Calculated properties

Ag3IrF8 in C2 by r2SCAN -> volume 15 Å³ per atom
radium manganese nitride RaMnN2 in Cmce, orthorhombic by r2SCAN -> volume 17 Å³ per atom
KLi2AsS4 in I-42m, tetragonal by r2SCAN -> volume 22 Å³ per atom
Ca2LuReO6 in P21/c by r2SCAN -> volume 13 Å³ per atom